{"compound": "non-crystalline InGaZnO4", "system": "Zn atom (bonded to 4 O; 3.76 Å from the defect) at an O vacancy holding one H (charge +1; as H on metal; the missing O was bonded to 3 In and 1 Zn; nearest metals Zn at 1.8 Å, In at 2.1 Å, In at 2.4 Å, In at 2.5 Å and Ga at 3.6 Å)", "method": "DFT-r2SCAN", "remark": "such values missed their lab check; a learned potential made the glass", "⁶⁷Zn NMR quadrupolar coupling parameter C_Q [MHz]": 18.2, "EFG asymmetry parameter η": 0.30}